Simulation summary

PBE predicts that SnGe7 (space group No. 146) has a cell parameter a of 10.28 Å, a cell length c of 6.094 Å, a mass density of 5.605 g/cm^3, an average nearest-neighbor distance of 2.523 Å, a shortest Ge–neighbor distance in the first coordination shell of 2.483 Å and a longest Ge–X distance (X = first-shell neighbor) of 2.724 Å.
PBE gives a 2D form of CoBr2 (cobalt(II) bromide) (remark: not the ground state; doubtful; without LO-TO splitting) a highest phonon wavenumber at q = 0 (without LO–TO splitting) of 243 1/cm.
PBE predicts that ZnSiN2 (zinc silicon nitride) (space group No. 160) (+0.8% biaxial strain in the (0001) plane) has a calculated direct band gap of 0.516 eV.
SevenNet-0 (machine-learned potential) predicts that MnGe3SSe3 (space group No. 160) (remark: doubtful: it relaxed to a cell whose proportions differ from the given one's by over 8%) has a c11 of 46.08 GPa, a c12 of 39.46 GPa, a c13 of 24.07 GPa, a c33 of 30.22 GPa and a c44 of -57.06 GPa.
LDA predicts that RuCo3PtSi10 (space group No. 44) has a D(E) averaged from about 0.4 eV below to about 0.4 eV above EF of 0.388 states/eV per atom.
PBE predicts that YSc2Al2Sb5 (space group No. 160) has a mass density of 5.412 g/cm^3, an average nearest-neighbor distance of 2.911 Å, a cell parameter a of 4.124 Å, a cell length c of 52.60 Å and an average distance from the Sb site to its 6 nearest neighbors of 2.959 Å.
PBE+U predicts that Li3Fe2F7 (space group No. 15) has an atomic volume of 11.4 Å3/atom.
PBEsol predicts that a 2D form of ZrS2 (zirconium disulfide) (+2% biaxial strain in its plane) has an E_strain of 8.258 meV/atom and an average in-plane stress (tensile positive) of 1.718 N/m.
PBEsol predicts that ZrTiSi2 (space group No. 31) (-2% uniaxial strain along [001]) has a D(E) averaged from about 0.2 eV below to about 0.2 eV above EF of 0.280 states/eV per atom, an E_strain of 6.030 meV/atom and a uniaxial stress σ (positive in tension) of -5.793 GPa.
PBE predicts that In5AlN2Sb4 (space group No. 156) has a mass density of 5.511 g/cm^3, an average nearest-neighbor distance of 2.488 Å, a cell parameter a of 4.268 Å, a cell length c of 21.32 Å and an average distance from the N site to its 4 nearest neighbors of 2.374 Å.
PBE gives GeSi3O8 (space group No. 10) (-1.2% uniaxial strain along [100]) an E_strain of 1.106 meV/atom and a uniaxial stress σ (positive in tension) of -3.236 GPa.
PBE predicts that GeSiO4 (space group No. 65) (+1.5% shear strain between [010] and [100]) has a minimum optical phonon frequency ω_min at the Γ point (imaginary modes negative) of 186.0 1/cm and a mean high-frequency relative permittivity of 3.943.
PBEsol predicts that Cd2MnS3 (space group Imm2) (+0.75% uniaxial strain along [010]) has an atomic volume of 23.3 Å3/atom.
LDA predicts that a 2D form of GaSe (gallium selenide) (+1.5% uniaxial strain along a shortest lattice vector) has an E_vac − E_VBM of 6.01 eV.
MACE-MPA-0 (machine-learned potential) predicts that InGaPAs (space group No. 156) (-0.8% biaxial strain in the (0001) plane) has a minimum optical phonon frequency ω_min at the Γ point (imaginary modes negative) of 58.69 1/cm.
PBE+D3(BJ) predicts that Ga4TeSeS2 (space group No. 156) has a hole eff. mass (directional harmonic avg.) of 0.243 m₀.